FeNb2O6 (P4_2/mnm)
functional: TASK
theoretical electronic band gap: 0.2 eV
measured: FeNb2O6 (columbite, Pbcn): band gap = 2.08 eV (Fe2+ to Nb5+ charge transfer)